Calculated properties

## SiO₂ on strained Si₀.₇₅Ge₀.₂₅(110), lattice-matched in-plane to Si, Si dangling bond (backed by three Si, a centre of the Pb family) with N in place of the Si near the interface, 0.8 Å into the Si0.75Ge0.25 from interface 2
DFT-r2SCAN results
remark: one site in one model; one charge is only metastable; the same calculation in HSE06 missed its lab check
thermodynamic charge transition level ε(0/-2) referenced to the Si₀.₇₅Ge₀.₂₅ valence band maximum: 1.47 eV